Compound & Symmetry & Functional & Mean density of states in a window of roughly ±0.4 eV centred on E$_{F}$ [states/eV per atom] \\
\hline
As$_{2}$PPb$_{2}$SbZn$_{2}$ & P1 & DFT-PBEsol & 0.159 \\